## gaseous GaC6H13O3 in the saturated vapor over solid Ga2(C4H7O3)2(Me)4 (C4H7O3 has SMILES COC(=O)C(C)[O-]), molecular solid, P21/c, 2 f.u. per primitive cell
r2SCAN-D4//rev-vdW-DF2 results
remark: the same calculation in rev-vdW-DF2 missed its lab check on differences between like compounds; melting and decomposition are ignored; this method overstates metal-organics' vapor pressures, on average over tenfold
yi at T_sat(1 Torr): 0.032

## gaseous Ga2(C2H7N2)2(Me)4 in the saturated vapor over solid Ga2(C2H7N2)2(Me)4 (C2H7N2 has SMILES CN(C)[NH-]), molecular solid crystallizing in P-1, primitive cell containing 1 formula unit
r2SCAN-D4//rev-vdW-DF2 results
remark: the same calculation in rev-vdW-DF2 missed its lab check on differences between like compounds; melting and decomposition are ignored; this method overstates metal-organics' vapor pressures, on average over tenfold
yi at T_sat(1 Torr): 1

## gaseous Zn2(C8H18NO)2(Et)2 in the saturated vapor over solid Zn2(C8H18NO)2(Et)2 (C8H18NO has SMILES CC(CC(C)(C)[O-])N(C)C), molecular crystal, space group P-1, 1 formula unit per primitive cell
rev-vdW-DF2 results
remark: this method missed its lab check on differences between like compounds; melting and decomposition are ignored; this method overstates metal-organics' vapor pressures, on average over tenfold; this functional's sublimation energies depend on the pseudopotentials
yi at T_sat(1 Torr): 0.95

## gaseous TaF5 in the saturated vapor over solid Ta4F20, molecular solid crystallizing in C2/m, primitive cell containing 1 formula unit
PBE0-D4//rev-vdW-DF2 results
remark: the same calculation in rev-vdW-DF2 missed its lab check on differences between like compounds; melting and decomposition are ignored; a very soft mode may overstate the entropy and pressure
yi at T_sat(1 Torr): 3.1e-05